Compound; Symmetry; System; Functional; DOS within ~0.4 eV of EF [states/eV per atom]
ScWCr₄; F4̄3m, No. 216; molybdenum-on-tungsten substitution, 12.5% Mo; r2SCAN meta-GGA; 0.630
CsCl-type RhIn; Pm3̄m, No. 221; silicon-on-indium substitution, 1 in 16; r2SCAN-L; 0.522